formula, symmetry, system, functional, remark, nuclear quadrupole coupling constant of ¹⁷O [MHz], N↑ − N↓ in the atom's Voronoi cell [electrons]
HfO2, Pca2_1, "Zr–Y defect pair (Zr_Hf–Y_Hf), charge +1, spin 1, about C1 symmetry, nucleus: O with 3 Hf at 2.13 to 2.27 Å and 1 O at 2.34 Å, with the most spin", r2SCAN on HSE06 geometries, the electron may be partly the host's own, -7.48, 0.522
monoclinic O2Zr, -, "Ni substituting for Zr, charge -2, spin 1, about C1 symmetry, nucleus: O with 2 Zr at 2.00 to 2.03 Å and 1 Ni at 2.04 Å, 2.04 Å from the atom with the most spin", r2SCAN on HSE06 geometries, -, -0.99, 0.066
hexagonal La2O3, P-3m1, "Cr substituting for La, charge 0, spin 3/2, about Cs symmetry, nucleus: O with 1 Cr at 1.94 Å and 3 La at 2.47 to 2.54 Å, 1.94 Å from the atom with the most spin", r2SCAN on HSE06 geometries, -, 1.04, 0.045
HfO4Zr, Pc, "vacancy–Mg defect pair (V_O–Mg_Hf), polar orthorhombic phase, Hf and Zr in alternate (001) planes, charge +1, spin 1/2, on the O site with 2 Hf and 1 Zr at a mean 2.11 Å, about C1 symmetry, nucleus: O with 1 Mg at 2.06 Å, 2 Zr at 2.10 to 2.23 Å and 1 Hf at 2.21 Å, 2.84 Å from the atom with the most spin", r2SCAN on HSE06 geometries, this charge is never the stable one, 1.12, 0.027